DFT results

Ba2MnO6Ti (R-3m, #166) by r²SCAN+U -> V/N 13.0 Å^3/atom
FeBe16Sn7Ge8As32 (P-4) by r2SCAN -> V/N 20.8 Å^3/atom
ordered Mg0.25Zn0.75O (Cm, #8) by r2SCAN -> V/N 11.8 Å^3/atom
F48Mn23Sn (P1, #1) by r²SCAN+U -> V/N 13.1 Å^3/atom
O72SbTa15Zn32 (P3, #143) by r2SCAN -> V/N 10.9 Å^3/atom
CaO6PbTi2 (Amm2, #38) by r2SCAN -> V/N 12.7 Å^3/atom
Pd4Y (Imma, #74) by r2SCAN -> V/N 17.0 Å^3/atom
HoKTe2 (R-3m, #166) by r²SCAN+rVV10 -> V/N 34.5 Å^3/atom